First-principles data

tetragonal rutile SnO2, iridium substitutional on tin, ground-state configuration in each charge state by HSE06 (remark: the supercell may bias an open shell's anisotropy; not checked against measurements) → ε(+2/+1) − E_VBM at ΔV/V = -1.5% (hydrostatic) 0.268 eV, ε(+2/+1) − E_VBM at ΔV/V = +1.5% (hydrostatic) 0.288 eV, (+2/+1) charge transition level above the VBM at -2% biaxial strain in the (001) plane 0.318 eV, (+2/+1) charge transition level above the VBM at +2% biaxial strain in the (001) plane 0.272 eV, CTL (+2/+1) referenced to the valence band edge at -1% strain, uniaxial loading along [100] 0.282 eV, CTL (+2/+1) referenced to the valence band edge at +1% strain, uniaxial loading along [100] 0.277 eV
InP, molybdenum substitutional on indium, ground-state configuration in each charge state by HSE06 (remark: the spin is unsure; a doubtful electronic state) → ε(+1/0) − E_VBM at ΔV/V = -1.5% (hydrostatic) 1.024 eV, ε(+1/0) − E_VBM at ΔV/V = +1.5% (hydrostatic) 1.059 eV, (+1/0) charge transition level above the VBM at -2% biaxial strain in the (001) plane 0.931 eV, (+1/0) charge transition level above the VBM at +2% biaxial strain in the (001) plane 0.929 eV, CTL (+1/0) referenced to the valence band edge at -1% strain, uniaxial loading along [110] 0.981 eV, CTL (+1/0) referenced to the valence band edge at +1% strain, uniaxial loading along [110] 1.020 eV
AlN, yttrium substitutional on aluminum next to a nitrogen self-interstitial, ground-state configuration in each charge state by HSE06 (remark: not checked against measurements) → ε(+1/0) − E_VBM at ΔV/V = -1.5% (hydrostatic) 1.792 eV, ε(+1/0) − E_VBM at ΔV/V = +1.5% (hydrostatic) 1.834 eV, (+1/0) charge transition level above the VBM at -2% biaxial strain in the (001) plane 1.994 eV, (+1/0) charge transition level above the VBM at +2% biaxial strain in the (001) plane 1.628 eV, Fermi level above EV at which the stable charge state changes between +1 and 0, for the lowest-energy defect orientation at -1% strain under uniaxial stress along [100] 1.903 eV, Fermi level above EV at which the stable charge state changes between +1 and 0, for the lowest-energy defect orientation at +1% strain under uniaxial stress along [100] 1.807 eV
β-Ga2O3 (C2/m), Ti on Ga's site next to Zn on Ga's site, in its lowest form at each charge by HSE06 (remark: the supercell may bias an open shell's anisotropy; its two charges lie on unlike sites or axes; not checked against measurements) → ε(+1/0) − E_VBM at ΔV/V = -1.5% (hydrostatic) 0.610 eV, ε(+1/0) − E_VBM at ΔV/V = +1.5% (hydrostatic) 0.625 eV, (+1/0) charge transition level above the VBM at -2% biaxial strain in the (001) plane 0.553 eV, (+1/0) charge transition level above the VBM at +2% biaxial strain in the (001) plane 0.614 eV, CTL (+1/0) referenced to the valence band edge at -1% strain, uniaxial loading along [100] 0.581 eV, CTL (+1/0) referenced to the valence band edge at +1% strain, uniaxial loading along [100] 0.654 eV
GaP, technetium substitutional on gallium, ground-state configuration in each charge state by HSE06 (remark: a doubtful electronic state; not checked against measurements) → ε(+1/0) − E_VBM at ΔV/V = -1.5% (hydrostatic) 0.227 eV, ε(+1/0) − E_VBM at ΔV/V = +1.5% (hydrostatic) 0.265 eV, charge transition level ε(+1/0) relative to the VBM at -2% biaxial strain in the (001) plane, most favorable defect orientation 0.161 eV, charge transition level ε(+1/0) relative to the VBM at +2% biaxial strain in the (001) plane, most favorable defect orientation 0.151 eV, Fermi level above EV at which the stable charge state changes between +1 and 0, for the lowest-energy defect orientation at -1% strain under uniaxial stress along [110] 0.178 eV, Fermi level above EV at which the stable charge state changes between +1 and 0, for the lowest-energy defect orientation at +1% strain under uniaxial stress along [110] 0.222 eV